Computed values

Crystal & Symmetry & System & Theory & E$_{surf}$ of the energetically preferred (001) termination in the P-rich limit [J m⁻²] & Work function Φ of the lowest-energy (001) surface termination at the P-rich limit [eV] \\
\hline
TiP (titanium phosphide) & P6$_{3}$/mmc & face: (0 0 1), rich: P & r2SCAN meta-GGA & 1.36 & 5.72 \\